We ran DFT (PBE) on the (100) surface of VNbO4 (I-4m2) (5.8 Å film) and found that its electronic DOS in a window of about ±0.2 eV centered on the Fermi energy is 0.262 states/eV per atom, its DOS spin polarization near E<sub>F</sub> is 38.36 % and its maximum local spin moment is 1.417 Bohr magnetons.

We ran LDA (VWN) on the epsilon-Cu<sub>3</sub>Sn(100) surface (Pmmn) (slab thickness = 6.4 Å) and found that its electronic DOS in a window of about ±0.2 eV centered on the Fermi energy is 0.367 states/eV per atom.

We ran DFT (r2SCAN) on Mg2ZnSi2 (P2/c) and found that its electronic DOS in a window of about ±0.2 eV centered on the Fermi energy is 0.186 states/eV per atom.

When the (11-20) facet of CoAuTl<sub>2</sub>Al<sub>2</sub> intermetallic (R-3m) (slab thickness = 8.4 Å) is calculated with DFT (PBEsol), the electronic DOS in a window of about ±0.2 eV centered on the Fermi energy is 0.634 states/eV per atom.

We ran LDA+SOC on an atomically thin sheet of HfSe<sub>2</sub>Te<sub>2</sub>Zr (P2/m) (1-layer slab) and found that its electronic DOS in a window of about ±0.2 eV centered on the Fermi energy is 0.157 states/eV per atom.

When the epsilon-Au<sub>3</sub>In(100) surface (slab thickness = 4.7 Å) is calculated with DFT (PBEsol), the electronic DOS in a window of about ±0.2 eV centered on the Fermi energy is 0.376 states/eV per atom.

When the orthorhombic CMo<sub>2</sub>(001) surface (slab thickness = 5.2 Å) is calculated with DFT (PBEsol), the electronic DOS in a window of about ±0.2 eV centered on the Fermi energy is 0.696 states/eV per atom.

We ran DFT (PBE) on Ge<sub>2</sub>MoSi<sub>2</sub>Ta (C2/m) and found that its electronic DOS in a window of about ±0.2 eV centered on the Fermi energy is 0.278 states/eV per atom.

When the (101) facet of lanthanum iron germanide (LaFe<sub>2</sub>Ge<sub>2</sub>) (I4/mmm) (slab thickness = 3.8 Å) is calculated with DFT-LDA (remark: doubtful), the electronic DOS in a window of about ±0.2 eV centered on the Fermi energy is 1.287 states/eV per atom.

We ran r²SCAN+rVV10 on α-SnO (P4/nmm) and found that its electronic DOS in a window of about ±0.2 eV centered on the Fermi energy is 0.028 states/eV per atom.

We ran DFT (PBEsol) on iron nickel boride (Fe<sub>3</sub>NiB<sub>2</sub>) (Fmm2) and found that its electronic DOS in a window of about ±0.2 eV centered on the Fermi energy is 0.754 states/eV per atom, its DOS spin polarization near E<sub>F</sub> is -19.54 % and its maximum local spin moment is 1.974 Bohr magnetons.

We ran DFT (PBE) on the (001) facet of nickel germanide (Ni<sub>2</sub>Ge) (Pnma) (slab thickness = 10.9 Å) and found that its electronic DOS in a window of about ±0.2 eV centered on the Fermi energy is 0.518 states/eV per atom.

We ran r²SCAN+D3(BJ) on a sheet of TiSnTaS6 (R3) (1 layer) and found that its electronic DOS in a window of about ±0.2 eV centered on the Fermi energy is 0.195 states/eV per atom.

When CGeSiSn (P3m1) is calculated with DFT-LDA, the electronic DOS in a window of about ±0.2 eV centered on the Fermi energy is 0.074 states/eV per atom.

We ran DFT (PBE) on IrCu intermetallic (P-6m2) and found that its electronic DOS in a window of about ±0.2 eV centered on the Fermi energy is 1.191 states/eV per atom and its avg. Fermi velocity v<sub>F</sub> is 3.016 10⁵ m/s.

When the (100) surface of CoB (Pnma) (5.1 Å film) is calculated with DFT (PBEsol), the electronic DOS in a window of about ±0.2 eV centered on the Fermi energy is 0.783 states/eV per atom.

We ran PBE+D4 on AsIn<sub>2</sub>N (P3m1) and found that its electronic DOS in a window of about ±0.2 eV centered on the Fermi energy is 0.193 states/eV per atom.

We ran DFT (PBE) on CdSnPAs (R3m) and found that its electronic DOS in a window of about ±0.2 eV centered on the Fermi energy is 0.229 states/eV per atom and its avg. Fermi velocity v<sub>F</sub> is 3.710 10⁵ m/s.

When the (10-11) surface of In (R-3m) (14.4 Å film) is calculated with PW91 (remark: doubtful), the electronic DOS in a window of about ±0.2 eV centered on the Fermi energy is 0.571 states/eV per atom.

When the (100) facet of CoCuAl intermetallic (I4mm) (slab thickness = 4.3 Å) is calculated with DFT (r2SCAN), the electronic DOS in a window of about ±0.2 eV centered on the Fermi energy is 1.075 states/eV per atom.

When IrRh5 (C2/m) is calculated with r²SCAN+SOC, the electronic DOS in a window of about ±0.2 eV centered on the Fermi energy is 1.252 states/eV per atom.

We ran DFT (PBE) on GeNiPdSi (P2<sub>1</sub>/m) and found that its electronic DOS in a window of about ±0.2 eV centered on the Fermi energy is 0.364 states/eV per atom.

When the (11-20) facet of PtAu intermetallic (P-6m2) (slab thickness = 8.3 Å) is calculated with DFT (r2SCAN) (remark: doubtful), the electronic DOS in a window of about ±0.2 eV centered on the Fermi energy is 0.736 states/eV per atom.

When the dhcp Co(0001) surface (slab thickness = 6.1 Å) is calculated with DFT (PBE), the electronic DOS in a window of about ±0.2 eV centered on the Fermi energy is 1.211 states/eV per atom, the DOS spin polarization near E<sub>F</sub> is -75.04 % and the maximum local spin moment is 1.692 Bohr magnetons.

We ran DFT-LDA on a sheet of 1T-TaS2 (P-3m1) (1 layer) and found that its electronic DOS in a window of about ±0.2 eV centered on the Fermi energy is 0.552 states/eV per atom.

When a (100)-oriented film of PdNi<sub>5</sub> intermetallic (~8 Å thick ({110} of the parent cubic lattice), outermost Ni replaced by Mn) is calculated with DFT (PBE), the electronic DOS in a window of about ±0.2 eV centered on the Fermi energy is 0.864 states/eV per atom, the DOS spin polarization near E<sub>F</sub> is -55.54 % and the maximum local spin moment is 4.012 Bohr magnetons.

We ran DFT (PBE) on PdAu<sub>2</sub> intermetallic (Cmcm) and found that its electronic DOS in a window of about ±0.2 eV centered on the Fermi energy is 0.320 states/eV per atom.

When the (110) facet of tantalum niobium tungsten carbide (TaNbWC<sub>3</sub>) (I4mm) (slab thickness = 8.8 Å) is calculated with DFT (PBE), the electronic DOS in a window of about ±0.2 eV centered on the Fermi energy is 0.471 states/eV per atom.

We ran DFT (PBE) on the (010) surface of HfZrN2 (C2/m) (6.5 Å film) and found that its electronic DOS in a window of about ±0.2 eV centered on the Fermi energy is 0.457 states/eV per atom.

When the (11-20) surface of BaHfO2 (R3m) (3.7 Å film) is calculated with DFT-LDA (remark: doubtful), the electronic DOS in a window of about ±0.2 eV centered on the Fermi energy is 0.448 states/eV per atom.

When the AsNbPTa(010) surface (Imm2) (slab thickness = 6.8 Å) is calculated with DFT (PBEsol), the electronic DOS in a window of about ±0.2 eV centered on the Fermi energy is 0.600 states/eV per atom.

When a (110) film of CoGa (about 12 Å thick) is calculated with DFT (PBE), the electronic DOS in a window of about ±0.2 eV centered on the Fermi energy is 0.599 states/eV per atom.